Q: What does r2SCAN+U give for CrTiSbO6 [P42nm]?
A: The highest phonon frequency is 798 cm-1, the mean phonon frequency is 413 cm-1, the Debye temperature of the mean phonon frequency is 793 K, the widest phonon gap is 10 cm-1, the zero point energy is 76.8 meV/atom and the isochoric specific heat at 298 K is 0.505 J/(g K).

Task: estimate the r²SCAN result for Na₂S₂O₈ [P1̄, triclinic].
Answer: highest phonon frequency 1334 cm-1, highest longitudinal phonon frequency at gamma 1334 cm-1, mean phonon frequency 477 cm-1, Debye temperature of the mean phonon frequency 915 K, widest phonon gap 198 cm-1 and zero point energy 88.7 meV/atom

Q: What does r²SCAN give for Na₆CdO₄ [P4₂/nmc, tetragonal]?
A: The highest phonon frequency is 496 cm-1, the highest longitudinal phonon frequency at gamma is 494 cm-1, the mean phonon frequency is 247 cm-1, the Debye temperature of the mean phonon frequency is 474 K, the widest phonon gap is 9 cm-1 and the zero point energy is 45.9 meV/atom.

Task: estimate the r²SCAN result for Zn₄P₆N₁₂Se [I4̄3m, cubic].
Answer: highest phonon frequency 1160 cm-1, highest longitudinal phonon frequency at gamma 1147 cm-1, mean phonon frequency 544 cm-1, Debye temperature of the mean phonon frequency 1044 K, widest phonon gap 40 cm-1 and zero point energy 101.2 meV/atom

Q: What does r²SCAN give for Sc4RuAl3 [P4/mmm]?
A: The highest phonon frequency is 353 cm-1, the mean phonon frequency is 216 cm-1, the Debye temperature of the mean phonon frequency is 414 K, the widest phonon gap is 0 cm-1, the zero point energy is 40.2 meV/atom and the isochoric specific heat at 298 K is 0.500 J/(g K).

Q: What does r2SCAN+rVV10 give for NaH₂AsO₄·H₂O [P2₁/m, monoclinic]?
A: The highest phonon frequency is 3559 cm-1, the highest longitudinal phonon frequency at gamma is 3559 cm-1, the mean phonon frequency is 842 cm-1, the Debye temperature of the mean phonon frequency is 1615 K, the widest phonon gap is 1036 cm-1 and the zero point energy is 156.5 meV/atom.

Q: What does r²SCAN give for LaMgSi₂ [I4₁/amd, tetragonal]?
A: The highest phonon frequency is 449 cm-1, the mean phonon frequency is 212 cm-1, the Debye temperature of the mean phonon frequency is 407 K, the widest phonon gap is 27 cm-1, the zero point energy is 39.5 meV/atom and the isochoric specific heat at 298 K is 0.411 J/(g K).

Task: estimate the r2SCAN+rVV10 result for Tl₂CN₂ [P1̄, triclinic].
Answer: highest phonon frequency 2054 cm-1, highest longitudinal phonon frequency at gamma 2054 cm-1, mean phonon frequency 390 cm-1, Debye temperature of the mean phonon frequency 749 K, widest phonon gap 648 cm-1 and zero point energy 72.6 meV/atom

Q: What does r2SCAN+U+rVV10 give for InCrF₄ [C2/m, monoclinic]?
A: The highest phonon frequency is 635 cm-1, the highest longitudinal phonon frequency at gamma is 626 cm-1, the mean phonon frequency is 273 cm-1, the Debye temperature of the mean phonon frequency is 523 K, the widest phonon gap is 8 cm-1 and the zero point energy is 50.7 meV/atom.

Q: What does r²SCAN give for Bi4Ru2O11 [P-1]?
A: The highest phonon frequency is 775 cm-1, the mean phonon frequency is 301 cm-1, the Debye temperature of the mean phonon frequency is 577 K, the widest phonon gap is 25 cm-1, the zero point energy is 55.9 meV/atom and the isochoric specific heat at 298 K is 0.285 J/(g K).

Task: estimate the r²SCAN result for Be₂SnGeP₄ [I4̄, tetragonal].
Answer: highest phonon frequency 609 cm-1, highest longitudinal phonon frequency at gamma 609 cm-1, mean phonon frequency 320 cm-1, Debye temperature of the mean phonon frequency 614 K, widest phonon gap 114 cm-1 and zero point energy 59.5 meV/atom

Q: What does r²SCAN give for PbTi₂O₆ [C2/m, monoclinic]?
A: The highest phonon frequency is 853 cm-1, the highest longitudinal phonon frequency at gamma is 809 cm-1, the mean phonon frequency is 362 cm-1, the Debye temperature of the mean phonon frequency is 695 K, the widest phonon gap is 0 cm-1 and the zero point energy is 67.3 meV/atom.

Q: What does r2SCAN+rVV10 give for LiAl2(OH)6Cl [P63/mcm]?
A: The highest phonon frequency is 3715 cm-1, the mean phonon frequency is 891 cm-1, the Debye temperature of the mean phonon frequency is 1709 K, the widest phonon gap is 2618 cm-1, the zero point energy is 165.7 meV/atom and the isochoric specific heat at 298 K is 1.11 J/(g K).

Q: What does r²SCAN give for MoFeGe [F4̄3m, cubic] (remark: may be too low, without LO-TO splitting)?
A: The highest phonon frequency is 393 cm-1.

Task: estimate the r²SCAN result for YCuF₅ [C2/c, monoclinic].
Answer: highest phonon frequency 658 cm-1, highest longitudinal phonon frequency at gamma 658 cm-1, mean phonon frequency 257 cm-1, Debye temperature of the mean phonon frequency 492 K, widest phonon gap 14 cm-1 and zero point energy 47.7 meV/atom

Q: What does r2SCAN+rVV10 give for BaAu₂Te₂S₆ [P1̄, triclinic]?
A: The highest phonon frequency is 380 cm-1 and the highest longitudinal phonon frequency at gamma is 380 cm-1.

Task: estimate the r²SCAN result for cubic CoSe₂ [Pa3̄, cubic] (remark: may be too low, without LO-TO splitting).
Answer: highest phonon frequency 247 cm-1

Q: What does r2SCAN+rVV10 give for Rb₂MnS₂ [Ibam, orthorhombic]?
A: The highest phonon frequency is 318 cm-1, the highest longitudinal phonon frequency at gamma is 318 cm-1, the mean phonon frequency is 144 cm-1, the Debye temperature of the mean phonon frequency is 277 K, the widest phonon gap is 73 cm-1 and the zero point energy is 26.9 meV/atom.

Task: estimate the r2SCAN+U result for Mn₂ScInO₆ [R3, rhombohedral].
Answer: highest phonon frequency 619 cm-1, highest longitudinal phonon frequency at gamma 609 cm-1, mean phonon frequency 349 cm-1, Debye temperature of the mean phonon frequency 670 K, widest phonon gap 7 cm-1 and zero point energy 64.9 meV/atom

Q: What does r²SCAN give for Sr₄N₂S [Cmcm, orthorhombic]?
A: The highest phonon frequency is 458 cm-1, the highest longitudinal phonon frequency at gamma is 458 cm-1, the mean phonon frequency is 184 cm-1, the Debye temperature of the mean phonon frequency is 353 K, the widest phonon gap is 0 cm-1 and the zero point energy is 34.2 meV/atom.

Task: estimate the r²SCAN result for Ba2Ti4O9F2 [C2/m].
Answer: highest phonon frequency 910 cm-1, highest longitudinal phonon frequency at gamma 910 cm-1, mean phonon frequency 340 cm-1, Debye temperature of the mean phonon frequency 651 K, widest phonon gap 13 cm-1 and zero point energy 63.2 meV/atom

Task: estimate the r²SCAN result for BaNb₂N₄ [Cc, monoclinic].
Answer: highest phonon frequency 927 cm-1, mean phonon frequency 362 cm-1, Debye temperature of the mean phonon frequency 694 K, widest phonon gap 120 cm-1, zero point energy 67.3 meV/atom and isochoric specific heat at 298 K 0.346 J/(g K)

Task: estimate the r2SCAN+rVV10 result for HgZnSe₂ [Pmn2₁, orthorhombic].
Answer: highest phonon frequency 233 cm-1 and highest longitudinal phonon frequency at gamma 233 cm-1

Task: estimate the r²SCAN result for ilmenite KSbO₃.
Answer: highest phonon frequency 671 cm-1, highest longitudinal phonon frequency at gamma 671 cm-1, mean phonon frequency 348 cm-1, Debye temperature of the mean phonon frequency 667 K, widest phonon gap 89 cm-1 and zero point energy 64.6 meV/atom

Q: What does r²SCAN give for Sr₂V₂O₇ [P1̄, triclinic]?
A: The highest phonon frequency is 987 cm-1, the highest longitudinal phonon frequency at gamma is 987 cm-1, the mean phonon frequency is 368 cm-1, the Debye temperature of the mean phonon frequency is 705 K, the widest phonon gap is 57 cm-1 and the zero point energy is 68.4 meV/atom.

Task: estimate the r²SCAN result for AgZn₂F₅ [Cmcm, orthorhombic].
Answer: highest phonon frequency 490 cm-1, highest longitudinal phonon frequency at gamma 487 cm-1, mean phonon frequency 226 cm-1, Debye temperature of the mean phonon frequency 434 K, widest phonon gap 0 cm-1 and zero point energy 42.0 meV/atom

Q: What does r²SCAN give for 6H hexagonal perovskite Ba₃SrTa₂O₉?
A: The highest phonon frequency is 817 cm-1, the mean phonon frequency is 287 cm-1, the Debye temperature of the mean phonon frequency is 550 K, the widest phonon gap is 60 cm-1, the zero point energy is 53.3 meV/atom and the isochoric specific heat at 298 K is 0.306 J/(g K).

Task: estimate the r²SCAN result for Nd₂HgO₄ [C2/m, monoclinic].
Answer: highest phonon frequency 711 cm-1, highest longitudinal phonon frequency at gamma 711 cm-1, mean phonon frequency 275 cm-1, Debye temperature of the mean phonon frequency 528 K, widest phonon gap 65 cm-1 and zero point energy 51.2 meV/atom

Task: estimate the r2SCAN+U+rVV10 result for RbCrCl3 [C2/c].
Answer: highest phonon frequency 338 cm-1, highest longitudinal phonon frequency at gamma 338 cm-1, mean phonon frequency 146 cm-1, Debye temperature of the mean phonon frequency 279 K, widest phonon gap 17 cm-1 and zero point energy 27.1 meV/atom

Task: estimate the r²SCAN result for Ge5Si11 [Cm].
Answer: highest phonon frequency 501 cm-1, mean phonon frequency 291 cm-1, Debye temperature of the mean phonon frequency 558 K, widest phonon gap 0 cm-1, zero point energy 54.1 meV/atom and isochoric specific heat at 298 K 0.494 J/(g K)

Q: What does r2SCAN+U give for cubic Cr₃B₇O₁₃Br boracite?
A: The highest phonon frequency is 1276 cm-1, the mean phonon frequency is 612 cm-1, the Debye temperature of the mean phonon frequency is 1174 K, the widest phonon gap is 9 cm-1, the zero point energy is 113.8 meV/atom and the isochoric specific heat at 298 K is 0.624 J/(g K).

Q: What does r2SCAN+U give for Rb₂Nb₆VCl₁₈ [R3̄, rhombohedral]?
A: The highest phonon frequency is 369 cm-1, the mean phonon frequency is 191 cm-1, the Debye temperature of the mean phonon frequency is 366 K, the widest phonon gap is 23 cm-1, the zero point energy is 35.5 meV/atom and the isochoric specific heat at 298 K is 0.437 J/(g K).